Calculations on a freestanding 0.78 nm (001) film of MoSi2 (molybdenum disilicide) (space group I4/mmm) (atomic layers: 6, termination: Si on Mo (both surfaces), as-cut outer layer spacing: 1.29 Å, adsorbate: N (ordered, top surface), coverage: 9.7 atoms/nm², temperature: 300 K, current direction: [010]) with r²SCAN (remark: not checked against measurements) yield a Sharvin conductance per unit width with E_F shifted by -0.2 eV of 2.87 G₀/nm, a Sharvin conductance per unit width with E_F shifted by -0.1 eV of 3.71 G₀/nm, a Sharvin conductance per unit width with E_F shifted by +0.1 eV of 5.83 G₀/nm and a Sharvin conductance per unit width with E_F shifted by +0.2 eV of 5.81 G₀/nm. Calculations on a freestanding 3.07 nm (111) film of CoSi2 (cobalt disilicide) (space group Fm-3m) (30-atomic-layer slab, both surfaces Si-terminated, unrelaxed spacing of 0.77 Å to the subsurface Co layer, T = 300 K, transport along [10-1]) with PBEsol on rescaled r²SCAN geometries (remark: not checked against measurements) yield a Sharvin conductance per unit width with E_F shifted by -0.2 eV of 31.3 G₀/nm, a Sharvin conductance per unit width with E_F shifted by -0.1 eV of 30.5 G₀/nm, a Sharvin conductance per unit width with E_F shifted by +0.1 eV of 28.3 G₀/nm and a Sharvin conductance per unit width with E_F shifted by +0.2 eV of 26.0 G₀/nm. With PBEsol on rescaled r²SCAN geometries, we obtain for a freestanding 1.07 nm (001) film of TiSi2 (titanium disilicide) (space group Fddd) (short axis a, long axis c, 5 layers of atoms, ordered F adsorption on the top surface only, areal density 5.1 at./nm², temperature 300 K, transport direction [1-10]) (remark: not checked against measurements) a Sharvin conductance per unit width with E_F shifted by -0.2 eV of 5.60 G₀/nm, a Sharvin conductance per unit width with E_F shifted by -0.1 eV of 4.66 G₀/nm, a Sharvin conductance per unit width with E_F shifted by +0.1 eV of 4.76 G₀/nm and a Sharvin conductance per unit width with E_F shifted by +0.2 eV of 5.86 G₀/nm. With PBEsol + non-self-consistent spin-orbit coupling on rescaled r²SCAN geometries, we obtain for a freestanding 1.78 nm (10-10) film of TaN (tantalum nitride) (space group P-6m2) (Ta-terminated upper face, dissimilar lower face, 14 atomic layers, I ∥ [0001] at 300 K) (remark: not checked against measurements) a Sharvin conductance per unit width with E_F shifted by -0.2 eV of 9.37 G₀/nm, a Sharvin conductance per unit width with E_F shifted by -0.1 eV of 9.33 G₀/nm, a Sharvin conductance per unit width with E_F shifted by +0.1 eV of 5.35 G₀/nm and a Sharvin conductance per unit width with E_F shifted by +0.2 eV of 4.49 G₀/nm.